Simulation summary

r2SCAN+rVV10 predicts that a 2D slab of InS (two layers, parallel, S over In) has an electron affinity (EA) of 4.5 eV.
PBEsol gives ScAg2Mg (Fm-3m) a ΔHf of -0.3 eV/atom.
PBEsol predicts that AgAlTe2 (P3m1) has an a-axis length of 4.400 Å, a lattice constant c of 7.236 Å, a density of 5.338 g/cc, an average nearest-neighbor distance of 2.625 Å and an average nearest-neighbor distance around Al (CN = 4) of 2.708 Å.
r2SCAN gives InGaAl2P4 (P-4m2) (1 + 1 superlattice) a hole conductivity effective mass (directional harmonic mean) of 0.287 m₀.